DFT results

With HSE06, we obtain for Ba2LaTaO6 (R-3) (+1.5% uniaxial strain along [1-100]) (remark: doubtful: the cells may differ in a second way, such as a distortion that only some of them made, so their differences needn't come from the stated change) a theoretical electronic band gap of 5.07 eV. With PBE0, we obtain for HgZnSSe (R3m, #160) a theoretical minimum direct band gap of 1.424 eV. Calculations on Fe3PtNi4 (C2/m, #12) with PET-OMat-S (machine-learned potential) yield a lowest optical phonon frequency at Γ (imaginary shown as negative) of 110.3 1/cm. Calculations on SnGe (P2_1, #4) with r2SCAN yield a bulk elastic modulus of 47 GPa. With PET-OMat-S (machine-learned potential), we obtain for Ca2AuZn2 (Immm) a volume of 23.1 Å^3/atom. Calculations on InGa6P7 (R3m, #160) with MACE-MPA-0 (machine-learned potential) yield a G_H of 39.57 GPa, an E_Hill of 101.4 GPa, a second-order elastic constant C11 of 133.9 GPa, a second-order elastic constant C12 of 50.47 GPa, a second-order elastic constant C13 of 45.20 GPa and a second-order elastic constant C33 of 145.3 GPa. With r2SCAN, we obtain for Ti2Ni2SiGe (P21/m) (at 12 GPa) (remark: doubtful: the average over energy may be far from the value at the Fermi level itself, and can even change the other way) a DOS near E_F (about ±0.4 eV) of 0.434 states/eV per atom. Calculations on AgAlTe2 (Amm2, #38) with SOGGA (remark: doubtful: it includes the strain energy of another functional's geometry) yield a formation energy from the elements of -0.13 eV atom⁻¹. Calculations on Li7NbO6 (R3, #146) with PBE0 yield a theoretical electronic band gap of 6.14 eV. With r2SCAN, we obtain for Lu3NiGa2Zn3 (P-62m, #189) a formation energy from the elements of -0.55 eV atom⁻¹. Calculations on Fr2AgBr6 (Fm-3m, #225) with PET-MAD-S 1.6 (machine-learned potential) yield a bulk elastic modulus of 21 GPa. Calculations on Cs3KAg2As2 (Pm) with PET-MAD-S 1.6+D3(BJ) (machine-learned potential) yield a G_H of 9.14 GPa, an E_Hill of 23.89 GPa, a Poisson's ratio (Hill) of 0.307, a polycrystalline longitudinal elastic wave velocity v_l of 2.588 km/s, a transverse acoustic velocity v_T in polycrystalline form of 1.367 km/s and a Debye temperature from elastic wave velocities of 140.3 K. Calculations on PdBiSn (R3m, #160) with PBEsol (remark: doubtful) yield an average v_F of 8.110 10⁵ m/s. With r2SCAN+D3(BJ), we obtain for ZrTaSe2Te2 (P-3m1, #164) a volume of 26.1 Å^3/atom. Calculations on W4MoN5 (P-6m2, #187) with PET-OMat-S (machine-learned potential) yield a volume of 10.3 Å^3/atom. Calculations on Na2SiMoN4 (I-4) (on the lattice of Na2GeMoN4) with PET-OMat-S (machine-learned potential) yield a G_H of 49.93 GPa, an E_Hill of 119.3 GPa, a second-order elastic constant C11 of 126.9 GPa, a second-order elastic constant C12 of 13.59 GPa, a second-order elastic constant C13 of 47.87 GPa and a second-order elastic constant C33 of 117.5 GPa.